pristine rhodium (111) substrate, surface Rh atom (bonded to 9 Rh, and to N and Al of the adsorbate; 0.2 Å above the adsorbate-free surface's top heavy atom; one of 3 alike) beside intact adsorbed Al(NMe2)3, surface coverage 1.01 nm⁻²
functional: r²SCAN ΔSCF on r²SCAN+rVV10 geometries
remark: its lab check passed, but had no case like this
core-level Rh 3d5/2 binding energy (from the Fermi level, calibrated to one measured line): 307.16 eV
core-level Rh 3d5/2 binding-energy shift (relative to the substrate's own line): -0.06 eV
initial-state part of the Rh 3d5/2 shift (relative to the substrate's own line): -0.26 eV
final-state (screening) part of the Rh 3d5/2 shift (relative to the substrate's own line): 0.20 eV